DFT results

compound; symmetry; system; method; result
Cu2S4TiZn; I-42m; -; PBE0; calculated band gap 2.39 eV
Fe3Mn2; Fmmm; uniaxial strain ε = -1.2% along [010]; MEAM (force field); "elastic strain energy 1.006 meV/atom; uniaxial tensile stress (negative in compression) -2.237 GPa"